a freestanding HfO$_2$ membrane with (101) faces and 8 cation layers, derived from the polar oIII polymorph (Pca2_1) (peroxide-type oxygen adsorption on both sides, 1 O per side per 36 Å² cell, polar c-axis) was studied in r2SCAN+rVV10 (remark: not checked against measurements; it may have no barrier to the lower form; only metastable), where its interlayer relaxation between cation layers 1 and 2 relative to the bulk (numbered from the positive polar surface) equals -25.2 %, its interlayer relaxation between cation layers 2 and 3 relative to the bulk (numbered from the positive polar surface) equals 13.0 %, its interlayer relaxation between cation layers 3 and 4 relative to the bulk (numbered from the positive polar surface) equals -5.0 % and its interlayer relaxation between cation layers 4 and 5 relative to the bulk (numbered from the positive polar surface) equals 1.1 %.

A Zn atom (neighbours O at 1.92, 2.01, 2.14 and 2.25 Å; H at 1.69 Å; nearest metal Zn at 2.80 Å; 1.69 Å from the defect) at an O vacancy holding one H (charge +1; as H on metal; the missing O was bonded to 1 In and 3 Zn; nearest metals Zn at 1.7 Å, Zn at 2.0 Å, Zn at 2.3 Å, In at 2.8 Å and In at 3.1 Å) in amorphous indium-zinc oxide (1:2 In:Zn) was studied in r2SCAN ΔSCF (remark: not checked against measurements; a learned potential made the glass; includes a lasting rearrangement of the glass; without the cell's charged background, about 0.2 eV higher per unit of positive charge), where its Zn 2p XPS binding energy shift vs. the mean over Zn atoms in the defect-free film equals 0.12 eV.

Within DD-r2SCAN, a S substitutional on O in ordered Hf$_{0.5}$Zr$_{0.5}$O$_2$ (Pc) (at an O site coordinated by 2 Hf and 1 Zr (mean distance 2.11 Å), magnetic moment 1 μB in charge state +3 and 0 μB in charge state +2, metastable configuration in charge state +2) (remark: one charge is never the lowest (negative U); such values missed their lab check) is found to have a Franck–Condon relaxation energy in charge state +3 after a vertical transition from charge state +2 of 1.20 eV, a Huang–Rhys factor on the q = +3 potential energy surface, starting from the q = +2 structure of 33, a ħΩ (charge +3, +3/+2 configuration coordinate) of 31 meV, a Franck–Condon relaxation energy in charge state +2 after a vertical transition from charge state +3 of 1.74 eV, a Huang–Rhys factor on the q = +2 potential energy surface, starting from the q = +3 structure of 47 and a ħΩ (charge +2, +3/+2 configuration coordinate) of 33 meV.

A Ba substitutional on W in WO$_3$ (P2$_1$/c) was studied in DFT (r2SCAN), where its r$_{min}$(Ba–O), charge state q = 0 equals 2.44 Å, its magnitude of the Ba displacement from its lattice site for defect charge 0 equals 1.00 Å, its r$_{min}$(Ba–O), charge state q = -2 equals 2.42 Å, its magnitude of the Ba displacement from its lattice site for defect charge -2 equals 0.64 Å, its r$_{min}$(Ba–O), charge state q = -4 equals 2.36 Å and its magnitude of the Ba displacement from its lattice site for defect charge -4 equals 0.53 Å.

the reaction Ir(CH2CHCH2)(CO)3* → Ir(CO)3* + CH2CHCH2* on Ir(100) was studied in RPBE//rev-vdW-DF2 (remark: it probably has a faster way to split), where its activation barrier relative to the adsorbed reactant equals 0.42 eV and its apparent activation barrier, referenced to the gas-phase reactant equals -2.57 eV.

Within LAK on r2SCAN geometries, MgZnO$_2$(Pmc21):Mo_Mg 12.5%, 2.6×10²¹ cm⁻³ (ordered alloy, periodic array of neutral dopants, at the undoped r2SCAN lattice, site symmetry 1, no spin-orbit coupling) (remark: not checked against measurements; the host is distorted throughout the cell; another form is close in energy, and other methods may prefer it) is found to have a ΔE on doping, lowest split VBM level (minority spin) of -0.438 eV, a minority-spin spectral weight of the lowest VBM sublevel of 18 %, a doping-induced shift of the second-lowest level of the split valence band edge (minority spin) of 0.053 eV and a spectral weight of the next-to-lowest minority-spin level formed by the splitting of the top of the valence band of 53 %.

Within a mean-field microkinetic model on rev-vdW-DF2 (worse than guessing on published processes), thermal ALD of CoAl on Al/Co-terminated CoAl(110) from Co(iPr-amd)2, then AlH3(N(CH3)3) (doses: 10 Pa for 2 s then 100 Pa for 10 s, with 5 s purges, iPr-amd: N,N'-diisopropylacetamidinate) (remark: this model missed its lab check; the precursor already loosens a ligand as it lands; the model has no sink for the precursor's carbon, so any that stays limits growth; the cycles deposit an excess of the co-reactant's metal, with solid AlN favoured; the co-reactant alone keeps depositing its own metal) is found to have a net Co gain per ALD cycle at a substrate temperature of 200 °C of 0.0081 atoms/nm² and a net Co gain per ALD cycle at a substrate temperature of 300 °C of 0.00 atoms/nm².

Within RPBE//rev-vdW-DF2, Sc(Me-amd)Cp2 adsorbed on Al/Sc-terminated Al3Sc(111) precovered with 6.9 H per nm² (2.03 nm² cell, Me-amd: N,N'-dimethylacetamidinate) (remark: the same calculation in rev-vdW-DF2 missed its lab check on clean surfaces; the search may have missed a lower arrangement of the layer) is found to have an E$_{ads}$ (negative if bound) of 0.34 eV and an adsorption energy penalty vs. the clean surface (positive = weaker binding) of 0.20 eV.

Within rev-vdW-DF2, subsurface N_i beneath Si/Ti-terminated Ti$_5$Si$_3$(0001) (2.1 N atoms/nm², lowest-energy site within 2.15 Å below the surface) is found to have a height of N relative to the top atomic plane of the clean surface of -1.35 Å, a r(N–nearest Ti) of 2.07 Å and an AIM atomic charge q_N of -1.73 e.

Within rev-vdW-DF2, (CH₃)₂NNH₂ adsorbed on the MeCp-precovered Rh(111) surface (1.9 MeCp/nm²) (lateral cell area: 1.57 nm²) is found to have a d$_{min}$(N–Rh), adsorbate N to surface Rh of 2.22 Å, a d(C–N) in the adsorbate of 1.48 Å and a d(N–N) in the adsorbate of 1.46 Å.

A Tc substitutional on Ge in rutile GeO$_2$ (P4$_2$/mnm) (charge +2, spin 1/2, about D2h symmetry, nucleus: O with 3 Ge at 1.89 to 1.90 Å, 3.44 Å from the atom with the most spin, mean of 4 alike) was studied in hybrid DFT (HSE06), where its principal component of A(¹⁷O) with the smallest absolute value equals -3.40 MHz, its intermediate-magnitude principal value of the ¹⁷O hyperfine tensor equals -3.79 MHz, its ¹⁷O principal hyperfine coupling constant (largest in magnitude) equals -8.89 MHz and its core-polarization contribution to the ¹⁷O isotropic hyperfine coupling constant equals 1.18 MHz.

Within DD-PBE0 on HSE06 geometries, a Mn substitutional on Zr in monoclinic ZrO$_2$ (charge -2, spin 5/2, about C1 symmetry, nucleus: Mn with 7 O at 2.09 to 2.45 Å, part of the defect and with the most spin) is found to have an atomic spin population (Voronoi partitioning) of 4.647 electrons.

Within rev-vdW-DF2, an ordered monolayer of the phosphonic acid C12H27O3P (R-PO(OH)2 → RPO3H* + ½ H2, R = dodecyl) on Cu(110) (clean surface) (surface density 4.46 molecules per nm², 2 in each cell) (remark: this kind of calculation missed its lab check; such changes were mostly too negative; a thicker slab binds a little more weakly) is found to have a work function shift relative to the uncoated surface of -0.49 eV.

the gas-phase reaction WF6 + Si(OH)(OSiH3)3 → W(OH)F5 + SiF(OSiH3)3 (second reactant: a molecular model of a lone silanol; surface modeled: silica) was studied in transition-state theory with Eckart tunneling on ωB97M-V//ωB97X-D3(BJ) (remark: not checked against measurements; a lower saddle may exist), where its log10 P$_{rxn}$ (per collision, T = 100 °C, high-pressure limit) equals -15.4, its log10 P$_{rxn}$ (per collision, T = 200 °C, high-pressure limit) equals -13.7, its log10 P$_{rxn}$ (per collision, T = 300 °C, high-pressure limit) equals -12.6 and its log10 P$_{rxn}$ (per collision, T = 400 °C, high-pressure limit) equals -11.8.

The K interstitial in quartz (SiO$_2$) (P3$_2$21) (charge 0, spin 1/2, about C1 symmetry, nucleus: K with 7 O at 2.40 to 2.76 Å, part of the defect, 2.93 Å from the atom with the most spin) was studied in hybrid DFT (HSE06) (remark: this charge is never the stable one; the isotropic part lacks core polarization), where its ³⁹K isotropic hyperfine coupling constant A$_{iso}$ equals 2.60 MHz and its anisotropic ³⁹K hyperfine constant b (A∥ = a + 2b) equals 0.11 MHz.

An O atom (bonded to 4 In; to 3 In without the defect; 3.33 Å from the defect) at an O vacancy (charge +2; the missing O was bonded to 3 In; nearest metals In at 2.2 Å, In at 2.3 Å, In at 2.4 Å, In at 3.1 Å and In at 3.2 Å) in In$_2$O$_3$ with an amorphous structure was studied in LAK on r2SCAN geometries (remark: such values missed their lab check; a learned potential made the glass), where its C_Q (e²qQ/h) of ¹⁷O equals 2.13 MHz.